Calculated properties

Q: What does r2SCAN with spin–orbit coupling give for LaP7 (P2_1/c) (remark: The undoped crystal's own electrons and holes change the coefficient by 10 μV/K or more up to 10¹⁹ per cm³ at 900 K, and the second set's often at heavier doping and lower temperature too. Those values hang on the gap, and on giving electrons and holes the same relaxation time. r2SCAN usually makes a gap too narrow. HSE06 gives these bands a gap of 1.43 eV)?
A: The Seebeck coefficient S of the undoped material in its most conductive direction at 600 K is -622 μV K⁻¹, the Seebeck coefficient S of the undoped material in its most conductive direction at 900 K is -475 μV K⁻¹, the Seebeck coeff. (intrinsic, 2nd most conductive direction, 600 K) is 273 μV K⁻¹, the Seebeck coeff. (intrinsic, 2nd most conductive direction, 900 K) is 81 μV K⁻¹, the zero-doping Seebeck coefficient at 600 K in the third most conductive principal direction is -114 μV K⁻¹ and the zero-doping Seebeck coefficient at 900 K in the third most conductive principal direction is -104 μV K⁻¹.

Task: estimate the r²SCAN result for delafossite copper indium oxide (temp. 600 K).
Answer: phonon thermal conductivity along the a axis 11 W m-1 K-1, lattice thermal conductivity along the b axis 11 W m-1 K-1 and c-axis lattice thermal conductivity 16 W m-1 K-1